Within BEEF-vdW, monoclinic InGaTe2S in Cm, no. 8 is found to have an average volume per atom of 31.6 Å^3/atom.

Within HSE, orthorhombic Ir5Pt in Cmmm, no. 65 is found to have an average volume per atom of 14.2 Å^3/atom.